Computed values

crystal	case	theory	remark	result
clean (10-10) surface of wurtzite ZnO	C atom (in CH3O; bonded to 3 H and O) of the adsorbed product of the step MeOH → OMe* + H* (MeOH dissociates at a bond to H), coverage 0.75 per nm²	PBEsol ΔSCF on r²SCAN+rVV10 geometries	the product may have lower forms	BE(C 1s) relative to E_vac of the surface prior to adsorption (single-line experimental calibration) 290.79 eV
one Nb atom on suspended single-layer 1T-PtS₂ with a closest-spaced pair of V_S, one per face	where it lands	r²SCAN+rVV10	-	Bader charge of Nb 1.36 e; Nb magnetic moment (Hirshfeld) 0.98 μB; net spin magnetization 1 μB; shortest Nb–Pt interatomic distance 2.43 angstrom
cubic Y₂O₃	Al-for-Y substitution adjacent to a missing O atom (AlY–VO), charge +1, spin 1/2, on the Y site with 6 O at a mean 2.28 Å, about C1 symmetry, nucleus: Y with 5 O at 2.20 to 2.34 Å, 4.1 Å from the atom with the most spin	DD-PBE0 on HSE06 geometries	hardly checked against measurements for such a metal; the orbital term is left out, and may be large; the isotropic part lacks core polarization	isotropic part of the ⁸⁹Y hyperfine tensor -72.6 MHz; axial component b of the ⁸⁹Y hyperfine tensor (where A∥ = a + 2b) -5.06 MHz
(001) silicon with a Si₄O₅N₂ overlayer	Si dangling bond (backed by three Si, a centre of the Pb family) with added NH2 near the interface, 0.9 Å into the Si from interface 1	HSE06	one site in one model; the site was built around H, so may be tight; a lower structure may be missing; not checked against measurements	ΔE_rxn for passivation against N₂ and H₂ molecules at a mid-gap E_F of Si (negative exothermic) -0.94 eV; energy of the passivation reaction consuming NH₃ and liberating 1/2 H₂, for a Fermi level in the middle of the Si gap (negative values exothermic) 0.17 eV
Ge	substitutional N atom adjacent to a substitutional Si atom (NGe–SiGe), at the measured lattice, charge 0, spin 1/2, about Cs symmetry, nucleus: N with 1 Si at 1.80 Å and 2 Ge at 1.99 to 2.00 Å, part of the defect, 3.02 Å from the atom with the most spin	HSE06	-	isotropic part of the nitrogen-14 hyperfine tensor 39.8 MHz; ¹⁴N anisotropic hyperfine constant b (A∥ = a + 2b) 3.42 MHz; e²Qq/h (¹⁴N) -3.70 MHz; EFG asymmetry parameter η 0.29; spin density integrated over the atom's Voronoi cell 0.094 electrons; site-projected net spin of s character (PAW sphere) 0.013 electrons
Ge dangling bond (backed by three O) with added O near the interface of GeO2 on Ge(001)	3.6 Å into the amorphous GeO2 from interface 2	r2SCAN	one site in one model; the site was built around H, so may be tight; a lower structure may be missing; the passivant also bonds to other atoms; its rebonding leaves an atom further out short of a bond; not checked against measurements	oxygen binding energy (positive when bound, relative to the free atom) for a charge-conserving reaction at q = -1 5.49 eV
Ir(111), with a quarter layer of O in fcc hollows (2×2)	intact adsorbed SiH3(NEt2), coverage 0.98 per nm²	r²SCAN on r²SCAN+rVV10 geometries	at best metastable, as a reacted form is lower	Φ (with adsorbate) 4.46 eV
gaseous VH(vinyl)3	name: hydridotrivinylvanadium	ωB97X-D3(BJ)	-	lowest Hirshfeld spin population on one vinyl ligand 0.00; highest Hirshfeld spin population on one vinyl ligand 0.06
reaction Ru(hfac)2(CO)2* → Ru(hfac)(CO)2* + hfac* on Ru(0001) precovered with 3.8 CO per nm²	1.59 nm² cell, hfac: hexafluoroacetylacetonate	harmonic transition-state theory on RPBE//rev-vdW-DF2	a lower path may have been missed; DFT didn't follow the whole path; an earlier saddle may be higher; may be too fast, as any rise to the separated fragments isn't counted	log10 of the reactive sticking probability at 300 °C, assuming no blocking by the layer -25.7
non-crystalline Ga-Zn oxide of metal composition Ga:Zn = 1:5	H atom (of a hydroxyl; nearest O at 0.974 and 2.10 Å; its O has Zn at 2.16 Å (which has 4 O), Zn at 2.19 Å (4 O), Zn at 2.19 Å (4 O)) at interstitial H (charge -1; as a hydroxyl; nearest metals Zn at 2.3 Å, Zn at 2.5 Å, Zn at 2.8 Å, Zn at 3.0 Å and Zn at 3.4 Å)	r2SCAN	such values missed their lab check, which had only other elements; a learned potential made the glass; metals trap two of the electrons, and in HSE06 such forms are almost never as stable as charge +1; includes a lasting rearrangement of the glass	C_Q(²H) 0.278 MHz; EFG asymmetry parameter η 0.02
Sb-substituted InGaZnO₄ (R3m, 25% of the Ga sublattice, 3.1×10²¹ cm⁻³)	crystal with Ga and Zn in separate layers, periodic array of neutral dopants, at the undoped r2SCAN lattice, site symmetry m, no spin-orbit coupling	r2SCAN	not checked against measurements; one dopant per cell can't show mixed charge states	ratio of free-carrier concentration in the host bands to dopant concentration 0.00
Ta(NMe2)5 adsorbed on α-cristobalite SiO2(101) with 4.9 F per nm²	coverage 0.61 per nm², intact	r²SCAN+rVV10	-	q_ads (Bader, net) 0.05 e; vacuum energy level shift on adsorption -0.24 eV
bare InAs(110)	reaction H2 → H* + H* (dissociative adsorption), 1.57 nm² cell	rev-vdW-DF2//r²SCAN+rVV10	not checked against measurements	E_ads before reaction (negative = bound) -0.06 eV; E_rxn (product vs. separated reactants) 0.53 eV; product energy referenced to the separated reactants, at the energetically preferred site found 0.21 eV
the reaction Si3H8* → SiH3SiHSiH3* + H* on Si-terminated TaSi2(10-12) precovered with 3.9 N(CH3)2 per nm²	1.53 nm² cell	RPBE//rev-vdW-DF2	the saddle has no imaginary mode on a rigid slab; the layer rearranges into a higher form than its reference, and a lower one may exist; the saddle is mainly another motion than the bond's breaking	saddle-point energy with respect to the gaseous reactant 2.26 eV
amorphous InGaZnO₄ with a low mass density of 5.24 g cm⁻³	O atom (neighbours Zn at 1.95 Å (which has 4 O), Zn at 1.98 Å (4 O), In at 2.09 Å (5 O), In at 2.24 Å (6 O)), defect-free, quenched sample 6, 1 eV broadening, energy scale calibrated to ZnO's measured peak	LAK with a full core hole on r²SCAN geometries	such values missed their lab check; a learned potential made the glass	oxygen K-edge photoabsorption onset (defined by σ reaching 0.25 Mb) 531.85 eV; centroid energy of the O K-edge absorption spectrum between 528 and 548 eV 538.50 eV; energy position of peak 1 of 2 in the O K-edge X-ray absorption near-edge structure 534.7 eV; photon energy of O K-edge absorption peak 2 of 2 538.2 eV
rutile SnO₂	Cr-for-Sn substitution (CrSn), charge +2, spin 1, about C2v symmetry, nucleus: Sn with 6 O at 2.02 to 2.24 Å, 3.58 Å from the atom with the most spin, mean of 2 alike	PBEsol on HSE06 geometries	the isotropic part lacks core polarization	a_iso(¹¹⁹Sn) -13.1 MHz; A_dip(¹¹⁹Sn) (A∥ = A_iso + 2A_dip) -0.58 MHz